{"formula": "SrFe2HfO6", "sg": "R3", "case": "+3% (0001) biaxial strain", "xc": "r2SCAN", "remark": "doubtful", "hole effective mass m_h* harmonically averaged over directions [m₀]": 3.285, "elastic strain energy [meV atom⁻¹]": 21.58}